Computed values

- gaseous AlMe2(acac), name: (acetylacetonato)dimethylaluminium: G0W0@ωB97X-D3(BJ)//ωB97X-D3(BJ) (remark: not checked against measurements) binding energy of occupied level 14, counted from the highest, with levels of like energy grouped 15.5 eV, binding energy of occupied level 15, counted from the highest, with levels of like energy grouped 15.8 eV, binding energy of occupied level 16, counted from the highest, with levels of like energy grouped 16.9 eV, binding energy of occupied level 17, counted from the highest, with levels of like energy grouped 17.4 eV, binding energy of occupied level 18, counted from the highest, with levels of like energy grouped 18.9 eV, binding energy of occupied level 19, counted from the highest, with levels of like energy grouped 19.9 eV
- gaseous Mg(NEt2)(OH), name: (diethylamido)(hydroxo)magnesium: G0W0@ωB97X-D3(BJ)//ωB97X-D3(BJ) (remark: not checked against measurements) binding energy of occupied level 14, counted from the highest, with levels of like energy grouped 19.0 eV, binding energy of occupied level 15, counted from the highest, with levels of like energy grouped 20.1 eV, binding energy of occupied level 16, counted from the highest, with levels of like energy grouped 22.8 eV, binding energy of occupied level 17, counted from the highest, with levels of like energy grouped 24.4 eV, binding energy of occupied level 18, counted from the highest, with levels of like energy grouped 26.9 eV, binding energy of occupied level 19, counted from the highest, with levels of like energy grouped 29.0 eV
- gaseous BPhCl2, name: dichloro(phenyl)borane: G0W0@ωB97X-D3(BJ)//ωB97X-D3(BJ) (remark: not checked against measurements) binding energy of occupied level 14, counted from the highest, with levels of like energy grouped 23.8 eV, binding energy of occupied level 15, counted from the highest, with levels of like energy grouped 25.2 eV, binding energy of occupied level 16, counted from the highest, with levels of like energy grouped 26.2 eV, binding energy of occupied level 17, counted from the highest, with levels of like energy grouped 26.7 eV
- gaseous Al(nBu)Cl2, name: butyldichloroaluminium: G0W0@ωB97X-D3(BJ)//ωB97X-D3(BJ) (remark: not checked against measurements) binding energy of occupied level 14, counted from the highest, with levels of like energy grouped 24.6 eV, binding energy of occupied level 15, counted from the highest, with levels of like energy grouped 25.0 eV, binding energy of occupied level 16, counted from the highest, with levels of like energy grouped 25.6 eV
- gaseous Sn(tBu)(NMe2)3, name: (tert-butyl)tris(dimethylamido)tin: G0W0@ωB97X-D3(BJ)//ωB97X-D3(BJ) (remark: not checked against measurements) binding energy of occupied level 14, counted from the highest, with levels of like energy grouped 15.7 eV, binding energy of occupied level 15, counted from the highest, with levels of like energy grouped 16.9 eV, binding energy of occupied level 16, counted from the highest, with levels of like energy grouped 18.2 eV, binding energy of occupied level 17, counted from the highest, with levels of like energy grouped 19.6 eV, binding energy of occupied level 18, counted from the highest, with levels of like energy grouped 20.1 eV, binding energy of occupied level 19, counted from the highest, with levels of like energy grouped 22.5 eV
- gaseous Sn(hmds)2, name: bis(bis(trimethylsilyl)amido)tin: G0W0@ωB97X-D3(BJ)//ωB97X-D3(BJ) (remark: not checked against measurements) binding energy of occupied level 14, counted from the highest, with levels of like energy grouped 14.3 eV, binding energy of occupied level 15, counted from the highest, with levels of like energy grouped 14.7 eV, binding energy of occupied level 16, counted from the highest, with levels of like energy grouped 14.9 eV, binding energy of occupied level 17, counted from the highest, with levels of like energy grouped 15.9 eV, binding energy of occupied level 18, counted from the highest, with levels of like energy grouped 16.0 eV, binding energy of occupied level 19, counted from the highest, with levels of like energy grouped 21.8 eV
- gaseous AlH2(OiPr), name: dihydrido(isopropoxo)aluminium: G0W0@ωB97X-D3(BJ)//ωB97X-D3(BJ) (remark: not checked against measurements) binding energy of occupied level 14, counted from the highest, with levels of like energy grouped 24.6 eV, binding energy of occupied level 15, counted from the highest, with levels of like energy grouped 30.4 eV
- gaseous B(tBu)Cl2, name: (tert-butyl)dichloroborane: G0W0@ωB97X-D3(BJ)//ωB97X-D3(BJ) (remark: not checked against measurements) binding energy of occupied level 14, counted from the highest, with levels of like energy grouped 22.5 eV, binding energy of occupied level 15, counted from the highest, with levels of like energy grouped 25.3 eV, binding energy of occupied level 16, counted from the highest, with levels of like energy grouped 25.5 eV, binding energy of occupied level 17, counted from the highest, with levels of like energy grouped 26.4 eV